{"compound": "a-SiO2 slab with 4.1 surface OH per nm²", "system": "reaction Mo(CO)6 → Mo(CO)5* + CO at a full inhibitor layer of benzotriazole (bound by benzotriazole + OH* → C6H4N3* + H2O; 2.1 per nm²), in-plane cell area 1.45 nm²", "method": "optB88-vdW//r²SCAN+rVV10", "remark": "not checked against measurements; one patch of a glass that a learned potential made; the slab has a lower form", "ETS − E(separated reactants) [eV]": 0.50, "transition-state energy relative to the adsorbed state [eV]": 1.43, "change in transition-state energy due to the inhibitor (inhibited − uninhibited, most favorable site on each) [eV]": 0.36, "final-state energy with products adsorbed, relative to reactants at infinite separation [eV]": 0.08, "reaction energy from the separated reactants to the separated products [eV]": 0.37}